Computed values

With r2SCAN+rVV10, we obtain for Ag(100) deposited on LaOBr(001) a shortest distance across of 3.17 Å and an interface dipole of 0.662 eV.
Calculations on the CoSi(100)/BaZrN2(001) interface with r2SCAN+rVV10 with HSE06 band edges (remark: this method failed a lab check: a barrier's change between two metals on one substrate) yield an electron barrier of 0.0668 eV and a hole barrier of 1.92 eV.